Simulation summary

Li3MnF7 [R3m] / r2SCAN+U / cell volume per atom 12 Å³/atom
GeNa2Se3 [Cmc21] / r2SCAN+rVV10 / cell volume per atom 28 Å³/atom
NaLaTc2O6 [R32] / HSE06 / cell volume per atom 12 Å³/atom
Cs4KMnS4 [C2/c] / PBE / cell volume per atom 39 Å³/atom
Mn2RbS4 [P2/m] / PBE / cell volume per atom 23 Å³/atom
KS2Zr [R-3m] / r2SCAN / cell volume per atom 22 Å³/atom
Ba3H2Si4 [P42/mnm] / r2SCAN / cell volume per atom 25 Å³/atom
Hf2Te2V [I4/mmm] / r2SCAN+rVV10 / cell volume per atom 23 Å³/atom